Formula & Space group & Theory & Result \\
\hline
ZrNi$_{2}$Si$_{3}$ & No. 139 & DFT (r2SCAN) & distance between the nearest nickel and silicon atoms 2.21 Å; distance between the nearest zirconium and silicon atoms 2.88 Å \\
Sr2NiGa2 & C2/m & DFT (r2SCAN) & distance between the nearest nickel and gallium atoms 2.43 Å; distance between the nearest strontium and gallium atoms 3.19 Å \\
NiAu$_{4}$Sn$_{10}$ & No. 166 & DFT (r2SCAN) & distance between the nearest nickel and tin atoms 2.66 Å; distance between the nearest gold and tin atoms 2.86 Å \\
C$_{17}$H$_{15}$ClO$_{5}$ & No. 2 & r²SCAN+rVV10 & distance between the nearest carbon and hydrogen atoms 1.08 Å; distance between the nearest carbon and oxygen atoms 1.22 Å; shortest C–C bond length 1.38 Å; distance between the nearest carbon and chlorine atoms 1.73 Å \\
VCoP & No. 11 & DFT (r2SCAN) & distance between the nearest cobalt and phosphorus atoms 2.18 Å; distance between the nearest vanadium and phosphorus atoms 2.36 Å \\
Sc$_{7}$Cu$_{2}$Se$_{2}$ & No. 44 & DFT (r2SCAN) & distance between the nearest scandium and copper atoms 2.61 Å; distance between the nearest scandium and selenium atoms 2.77 Å \\
Ta$_{2}$WRu$_{5}$B$_{2}$ & No. 127 & DFT (r2SCAN) & distance between the nearest ruthenium and boron atoms 2.16 Å; distance between the nearest tungsten and ruthenium atoms 2.62 Å; distance between the nearest tantalum and boron atoms 2.70 Å \\
Ba$_{2}$RuO$_{5}$ & No. 123 & DFT (r2SCAN) & distance between the nearest ruthenium and oxygen atoms 1.89 Å; distance between the nearest barium and oxygen atoms 2.84 Å \\
Y$_{2}$ScRh$_{3}$ & No. 123 & DFT (r2SCAN) & distance between the nearest scandium and rhodium atoms 2.81 Å; distance between the nearest yttrium and rhodium atoms 2.93 Å \\
Ti$_{3}$Fe$_{8}$Ga & No. 160 & DFT (r2SCAN) & shortest Fe–Fe bond length 2.39 Å; distance between the nearest titanium and iron atoms 2.79 Å; distance between the nearest iron and gallium atoms 2.81 Å \\
Ca2AcSnN & P4/mmm & r²SCAN+rVV10 & distance between the nearest calcium and nitrogen atoms 2.48 Å; distance between the nearest actinium and nitrogen atoms 2.61 Å; distance between the nearest actinium and tin atoms 3.50 Å \\
Li2FeSnO4 & C2/c & r²SCAN+U & distance between the nearest tin and oxygen atoms 2.04 Å; distance between the nearest iron and oxygen atoms 2.06 Å; distance between the nearest lithium and oxygen atoms 2.11 Å \\